SiI₃OH* on Si-terminated t-MoSi₂(112) by rev-vdW-DF2 → shortest bond from adsorbate I to surface Si 3.02 Å, O-H bond length within the adsorbate 0.99 Å, O-Si bond length within the adsorbate 1.63 Å, longest Si-I bond length within the adsorbate 2.52 Å